We ran transition-state theory on optB88-vdW//r²SCAN+rVV10 on the reaction O-H* + MoCl5 → O-MoCl4* + HCl at a full inhibitor layer of (dimethylamino)trimethylsilane (bound by SiMe3(NMe2) + H* → SiC3H9* + C2H7N; 2.8 per nm²) on a-SiO2 slab with 4.1 surface OH per nm² (A = 1.45 nm², P = 10 Pa) (remark: not checked against measurements; an unconfirmed saddle; one patch of a glass that a learned potential made; the separated products may be too high; the slab has a lower form; with estimated vibrations) and found that its log10 of the net turnover frequency in s⁻¹ at 250 °C, neglecting competing reactions is -16.3, its log10 of the net turnover frequency in s⁻¹ at 400 °C, neglecting competing reactions is -12.8 and its log10 of the net turnover frequency in s⁻¹ at 550 °C, neglecting competing reactions is -10.5.